With DFT (LDA), we obtain for NbRu2Al in Fm-3m a density of states within about 0.4 eV of the Fermi level of 0.125 states/eV per atom. With PET-MAD-S 1.6+D3(BJ) (machine-learned potential), we obtain for an atomically thin sheet of ordered AlTe$_{0.5}$Se$_{0.5}$ in R3m (number of layers: 1) a cleavage energy of 0.25 J/m². Calculations on an atomically thin sheet of Na$_{2}$ReIBr$_{5}$ with DFT-r2SCAN yield a net moment of 0.33 μB per atom. With DFT-PBEsol, we obtain for a neutral Cr antisite on the Fe site (CrFe) in Heusler CrFe$_{2}$Al (supercell of 32 atoms) (remark: doubtful) a density of states within about 0.4 eV of the Fermi level of 0.952 states/eV per atom.